Computed values

Mn4BeB3 (space group Imm2) by r2SCAN -> ρ 6.18 g/cm^3, formation energy with respect to competing phases 64 meV/atom, E_coh per atom 4.74 eV/atom, density of states at the Fermi energy 0.38 per eV per atom
ScTeBr (space group Pmmn, #59), carriers: electrons by PBEsol, with HSE06's band energies -> mobility of electrons along the most favourable axis, calculated with full matrix elements 19 cm²/Vs, electron mobility weighted by the density-of-states effective mass to the power 3/2 37 cm²/Vs, τm (electrons) 9 fs, magnitude of the Seebeck coefficient at an electron concentration of 10¹⁸ cm⁻³ in that model 530 μV K⁻¹, acoustic phonon contribution to electron resistivity (to the nearest 5%) 0.00 %, n-type density-of-states effective mass from HSE06 bands 1.86 m_0
L10 NiCu (space group P4/mmm), (110) surface by r2SCAN -> vacuum work function 4.81 eV
nitrogen trifluoride (space group R3m, #160) by BSE on r2SCAN -> N K-edge linear dichroism 19.97 Mb, BSE depth of the lowest-energy N K-edge XAS peak below the CBM 9.8 eV